| compound | symmetry | system | method | remark | result |
|---|---|---|---|---|---|
| fluorinated (111) surface of cubic bixbyite In$_2$O$_3$, 3.4 F atoms/nm² | - | ligand transfer F* + SiBr4 → Br* + SiFBr3, which hands Br to a top In atom (originally bonded to 3 O and 3 F), 1.78 nm² cell | transition-state theory on r2SCAN+rVV10 | this method missed its lab check on barriers; a higher saddle may lie on the way; a lower path may exist; the barrier may be largely the molecule's release from another site; the reagent may bind far more strongly at the surface's O | log10 of the unimolecular rate constant in s⁻¹ at 150 °C, adsorbed state to transition state -0.6; log10 of the unimolecular rate constant in s⁻¹ at 250 °C, adsorbed state to transition state 2.0; log10 of the unimolecular rate constant in s⁻¹ at 350 °C, adsorbed state to transition state 3.8 |
| HfO2 | Pca21 | N on O's site, charge +1, at a 3-fold site of O, C1 symmetry, local vibrational mode: the only one | HSE06 at r2SCAN's lattice | its lab check passed, but had no case like this; may lie within the host's longitudinal optical band | harmonic frequency 854 cm⁻¹ |
| an Al vacancy near the interface of Si3N4 on the polar faces of Al0.25Ga0.75N | - | 5.8 Å into the Al0.25Ga0.75N from interface 1, the metal face, (0001), of Al0.25Ga0.75N against Si3N4, at a site bonded to 4 N | TASK | one site in one model; the same calculation in HSE06 missed its lab check | U_eff (q = -1) 0.41 eV; U_eff (q = -2) 0.44 eV |
| α-quartz SiO$_2$ | #154 | defect pair of fluorine incorporated on the oxygen sublattice and zirconium incorporated on the silicon sublattice, charge 0, spin 1/2, about C1 symmetry, nucleus: F with 1 Si at 1.69 Å and 1 Zr at 2.24 Å, part of the defect, 2.24 Å from the atom with the most spin | DD-PBE0 on HSE06 geometries | this charge is never the stable one | isotropic ¹⁹F hyperfine coupling constant 528 MHz; anisotropic ¹⁹F hyperfine constant b (A∥ = a + 2b) 122 MHz; local spin population from Voronoi analysis 0.105 electrons |
| aqueous Si–N hydrolysis assisted by H$_3$PO$_4$ at the SiH-NH corner site of a Si$_4$(NH)$_6$ cage cluster model of silicon nitride with the remaining corners capped by H | - | 3 further explicit waters, etchant at 1 mol/L, associative path | LC-ωPBE-D3(BJ)/SMD//B3LYP-D4 | this method missed its lab check; no saddle was found, so a constrained structure stands in for it | Gibbs free energy change at 25 °C from the separated reactants to transition state 1 (Si-O bond-forming step) -0.3 kJ mol⁻¹ |
| amorphous oxide with a metal composition of In:Ga:Zn = 3:1:1 | - | In atom (with a share of the trapped electrons; neighbours O at 2.18, 2.19, 2.29 and 2.58 Å; nearest metal Zn at 2.72 Å; 2.22 Å from the defect) at an O vacancy holding one H (charge -1; as H on metal; the missing O was bonded to 2 In and 2 Zn; nearest metals Zn at 1.9 Å, In at 2.2 Å, In at 2.3 Å, Zn at 2.3 Å and Zn at 3.0 Å) | LAK ΔSCF on r2SCAN geometries | not checked against measurements; a learned potential made the glass; it may ionize in a larger cell; metals trap two of the electrons, and in HSE06 such forms are almost never as stable as charge +1; without the cell's charged background, about 0.2 eV higher per unit of positive charge | In 3d core-level binding energy shift relative to the In average in the defect-free film -0.64 eV |
| clean (0001) surface of cobalt | - | N atom (bonded to N, and to 3 Co of the surface) of intact adsorbed N2O, coverage 1.19 per nm² | RPBE ΔSCF on r2SCAN+rVV10 geometries | not checked against measurements; at best metastable, as a reacted form is lower | N 1s XPS BE shift (ref. N bonded to N in N$_2$O gas, adsorbate-free surface WF added) -5.66 eV |
| clean (110) surface of W | - | reaction Cl* + SiH3* → SiH3Cl (ligand's removal by a reducing agent's fragment; following SiH3Cl → SiH3* + Cl*; the grafted Si is bonded to three W of the surface), 1.13 nm² cell | r2SCAN+rVV10 | not checked against measurements | energy change of reaction, final state = separated products 4.06 eV |